Computed values

Al5YN6 [P3m1], (11-20) biaxial strain, ε = +4.5% by PET-OMat-S+D3(BJ) (machine-learned potential) → E_strain 49.79 meV/atom, mean in-plane normal stress in the tension-positive convention 14.95 GPa
delta-titanium nitride, uniaxial strain ∥ [001]: +1% by GFN1-xTB (tight binding) → E_strain 0.933 meV/atom, uniaxial normal stress (compression negative) 2.542 GPa
Co3Fe5 [C2/m], (001) biaxial strain, ε = +1.2% by MEAM (force field) → E_strain 3.344 meV/atom, mean in-plane normal stress in the tension-positive convention 3.819 GPa
Co6ZrGe3Si3 [P-6m2], (0001) biaxial strain, ε = +0.8% by SevenNet-0 (machine-learned potential) → E_strain 1.532 meV/atom, mean in-plane normal stress in the tension-positive convention 2.317 GPa
LuGa2AlO6 [Cm], +1.5% biaxial strain in the (001) plane by PBE+D3(BJ) → E_strain 4.613 meV/atom, mean in-plane normal stress in the tension-positive convention 4.144 GPa
cubic Laves phase Zn2Mg, -3% (001) biaxial strain, out-of-plane dimension fixed by DFT (PBEsol) (remark: doubtful) → E_strain 18.82 meV/atom
zinc blende ZnSe, uniaxial strain ∥ [111]: -1% by RPBE → E_strain 0.646 meV/atom, uniaxial normal stress (compression negative) -0.860 GPa
TiHfSr2O6 [P4/m], (001) biaxial strain, ε = -1.5% by MACE-MPA-0 (machine-learned potential) → E_strain 5.586 meV/atom, mean in-plane normal stress in the tension-positive convention -4.647 GPa
SnSi7 [P3m1], (0001) biaxial strain, ε = +2% by GFN1-xTB (tight binding) → E_strain 8.291 meV/atom, mean in-plane normal stress in the tension-positive convention 2.882 GPa
zinc blende gallium arsenide, +2.4% (110) biaxial strain, out-of-plane dimension fixed by r2SCAN meta-GGA → E_strain 14.19 meV/atom, mean in-plane normal stress in the tension-positive convention 3.925 GPa
arsenopyrite iron arsenic sulfide, +2% (100) biaxial strain, out-of-plane dimension fixed by PET-MAD-S 1.6 (machine-learned potential) → E_strain 13.45 meV/atom, mean in-plane normal stress in the tension-positive convention 7.187 GPa
CrZrN2 [P4/mmm], (001) biaxial strain, ε = +0.75% by PET-OMat-S (machine-learned potential) → E_strain 1.678 meV/atom, mean in-plane normal stress in the tension-positive convention 3.206 GPa
In6SbAs5 [P3m1], -3% strain along [0001], no Poisson relaxation by GFN1-xTB (tight binding) → E_strain 6.352 meV/atom, uniaxial normal stress (compression negative) -2.302 GPa
ZnCd4Se4Te [R3m], uniaxial strain ∥ [0001]: +2% by MACE-MPA-0+D3(BJ) (machine-learned potential) → E_strain 2.010 meV/atom, uniaxial normal stress (compression negative) 1.139 GPa
Al3NiPt [P3m1], uniaxial strain ∥ [1-100]: +1.6% by MACE-MPA-0 (machine-learned potential) → E_strain 2.024 meV/atom, uniaxial normal stress (compression negative) 2.660 GPa
NbPb2ScO6 [Amm2], (100) biaxial strain, ε = -4.5% by DFT (PBE) → E_strain 33.58 meV/atom, mean in-plane normal stress in the tension-positive convention -9.364 GPa
Sn2GeSeTe2 [P-3m1], (10-10) biaxial strain, ε = -0.5% by PET-MAD-S 1.6 (machine-learned potential) → E_strain 0.258 meV/atom, mean in-plane normal stress in the tension-positive convention -0.324 GPa
zinc-blende CdTe [F-43m], -3% uniaxial strain along [111] by DFT (PBE) → E_strain 4.826 meV/atom, uniaxial normal stress (compression negative) -1.406 GPa
NbTaNa2O6 [R3], +2% (0001) biaxial strain, out-of-plane dimension fixed by SevenNet-l3i5 (machine-learned potential) → E_strain 9.480 meV/atom, mean in-plane normal stress in the tension-positive convention 5.479 GPa
Al2PSb [P-4m2], +3.6% shear strain between [110] and [001] by PET-OMAD-S (machine-learned potential) → E_strain 4.115 meV/atom, shearing stress 1.498 GPa
Na6PBi [P-6m2], (0001) biaxial strain, ε = +1.5% by RPBE → E_strain 1.875 meV/atom, mean in-plane normal stress in the tension-positive convention 0.688 GPa
tellurium-I, (0001) biaxial strain, ε = -1% by PBEsol+D3(BJ) → E_strain 0.983 meV/atom, mean in-plane normal stress in the tension-positive convention -0.508 GPa
Cu4InAu3Sn4 [P4mm], -0.8% biaxial strain in the (001) plane by DFT (PBE) (remark: doubtful) → E_strain 1.059 meV/atom
Bi6PbTe10 [R-3m], (0001) biaxial strain, ε = -0.75% by GFN1-xTB (tight binding) → E_strain 0.450 meV/atom, mean in-plane normal stress in the tension-positive convention -0.322 GPa
hexagonal lanthanum chloride, (0001) biaxial strain, ε = -1.6% by DFT (PBEsol) → E_strain 2.211 meV/atom, mean in-plane normal stress in the tension-positive convention -0.762 GPa
W3ZrSi4 [Pmm2], +1% strain along [010], no Poisson relaxation by PET-OMAD-S (machine-learned potential) → E_strain 1.781 meV/atom, uniaxial normal stress (compression negative) 3.272 GPa
Fe2Ti2Ba2As4O [I4/mmm], (001) biaxial strain, ε = +3.6% by CHGNet 0.3.0 (machine-learned potential) → E_strain 12.48 meV/atom, mean in-plane normal stress in the tension-positive convention 2.763 GPa
Al2Ga3Sb5 [R3m], uniaxial strain ∥ [11-20]: -1.5% by MACE-MPA-0 (machine-learned potential) → E_strain 1.486 meV/atom, uniaxial normal stress (compression negative) -1.064 GPa
NiCo3Si8 [Pm-3m], (110) biaxial strain, ε = -4.5% by PET-OMAD-S (machine-learned potential) → E_strain 58.80 meV/atom, mean in-plane normal stress in the tension-positive convention -18.40 GPa
chromia (Cr2O3) [R-3c], (10-10) biaxial strain, ε = -1% by MACE-MPA-0 (machine-learned potential) → E_strain 2.162 meV/atom, mean in-plane normal stress in the tension-positive convention -3.426 GPa
CuLi3O3 [P42/mnm], (001) biaxial strain, ε = +1.5% by PET-OMat-S+D3(BJ) (machine-learned potential) → E_strain 1.594 meV/atom, mean in-plane normal stress in the tension-positive convention 1.988 GPa
InAgSeTe [I212121], (001) biaxial strain, ε = -0.8% by PET-OMAD-S (machine-learned potential) → E_strain 0.469 meV/atom, mean in-plane normal stress in the tension-positive convention -0.307 GPa